First-principles data

## WS2, recoiling S atom, 2H polytype, bonded to 3 W, 150-atom cell at 0 K, at r2SCAN+rVV10's lattice, kicked along [0.7 0.3 -1 0.48], 31° from pointing at a bonded neighbour, on a line that passes 0.8 Å from the S atom 4.4 Å ahead, one trajectory after a recoil of 56.3 eV
r²SCAN molecular dynamics results
kinetic energy of the struck atom (at 39.24 fs): 15.73 eV
kinetic energy of the struck atom (at 58.14 fs): 9.62 eV
kinetic energy of the struck atom (at 89.43 fs): 0.19 eV
kinetic energy of the struck atom (at 133.63 fs): 1.98 eV
kinetic energy of the struck atom (at 197.01 fs): 2.17 eV
kinetic energy of the struck atom (at 293.95 fs): 1.68 eV